DFT results

optB88-vdW//rev-vdW-DF2 gives RuCp2 adsorbed on Al-terminated RuAl(100) precovered with 6.2 CH3 per nm² (1.61 nm² cell) (remark: the same calculation in rev-vdW-DF2 missed its lab check on clean surfaces) a chemisorption or physisorption energy (negative if bound) of -0.82 eV and an adsorption energy difference from the bare surface (positive if weaker) of -0.19 eV.

optB88-vdW//rev-vdW-DF2 gives Si₂H₆ adsorbate on RuSi(110) in the CsCl structure, terminated by both Ru and Si, carrying 14.4 preadsorbed Si per nm² (0.97 nm² cell) (remark: the same calculation in rev-vdW-DF2 missed its lab check on clean surfaces) a chemisorption or physisorption energy (negative if bound) of -0.46 eV.

r2SCAN+rVV10//rev-vdW-DF2 predicts that MoF₆ on B/Mo(321) at an B precoverage of 16.2 atoms/nm² (1.11 nm² cell) (remark: the same calculation in rev-vdW-DF2 missed its lab check on clean surfaces; the search may have missed a lower arrangement of the layer) has a chemisorption or physisorption energy (negative if bound) of -2.58 eV.

RPBE//rev-vdW-DF2 predicts that Al(CH3CH(CH2)CH3)2(Me-amd) adsorbed on Al-terminated Ni2Al3(10-11) (Me-amd: N,N'-dimethylacetamidinate) (remark: the same calculation in rev-vdW-DF2 missed its lab check) has a chemisorption or physisorption energy (negative if bound) of -0.30 eV and a formation energy taking Al(s), CH₄(g), NH₃(g) and H₂(g) as the reference states of 10.53 eV.

ωB97M-V//r2SCAN+rVV10 predicts that adsorbed SiHCl₃ on rutile TiO₂(110) after chlorination to 2.6 terminal plus 2.6 bridging Cl per nm² (coverage 0.87 per nm², intact) (remark: not checked against measurements; depends on the slab's thickness) has an E_slab+ads − E_slab − E_ads,free of -0.75 eV.

r2SCAN+rVV10//rev-vdW-DF2 predicts that ZrI4 adsorbed on Al-terminated D023-ZrAl3(110) (remark: the same calculation in rev-vdW-DF2 missed its lab check) has a chemisorption or physisorption energy (negative if bound) of -2.88 eV and a formation energy relative to Zr(s), HI(g) and H₂(g) of -8.35 eV.

rev-vdW-DF2 gives Ir(Me-amd)(CO)2 adsorbed on Ir(111) precovered with 11.2 Al per nm² (1.61 nm² cell, Me-amd: N,N'-dimethylacetamidinate) (remark: this method missed its lab check on clean surfaces; the surface itself rearranges; an adsorbed state may be short-lived; the search may have missed a lower arrangement of the layer) a chemisorption or physisorption energy (negative if bound) of -4.07 eV.

ωB97M-V//r2SCAN+rVV10 predicts that InMe3 adsorbed on Ge(111), with one H on each top Ge atom (coverage 0.80 per nm², intact) (remark: not checked against measurements; at best metastable, as a reacted form is lower in r2SCAN+rVV10) has an E_slab+ads − E_slab − E_ads,free of -0.44 eV.